Calculated properties

crystal & space group & method & result & measured \\
\hline
LiAs & P2$_1$/c, no. 14 & DFT-r2SCAN & volumetric mass density 3.76 g/cm^3; decomposition energy (negative if stable) -7 meV per atom; E$_{coh}$ 2.80 eV/atom & density = 3.77 g/cm³ (monoclinic, X-ray) \\
Sr$_4$PI$_5$ & C2/m, no. 12 & DFT-r2SCAN & bulk modulus K 17 GPa & - \\
Ho$_4$AlSe$_2$(023) surface & Cmcm, no. 63 & r²SCAN+rVV10 & E$_{surf}$ 1.1 J m-2 & - \\
C$_4$N$_4$Te(001) surface & P2$_1$2$_1$2$_1$, no. 19 & r²SCAN+rVV10 & ionisation energy 7.3 eV & - \\